DFT results

compound	method	shortest Au-Au distance [Å]
Σ13 (510)/[001] symmetric tilt CSL boundary in an fcc Au bicrystal	DFT (r2SCAN)	2.69